Calculated properties

Formula  Symmetry  Case  Functional  Average nearest-neighbor distance [Å]  Vertical distance between the film's topmost and bottommost nuclei [Å]  Separation of the closest pair of atoms [Å]
Ni3Fe  I4/mmm, no. 139  (100) facet, 7.1 Å film  DFT (PBE)  2.447  5.226  2.438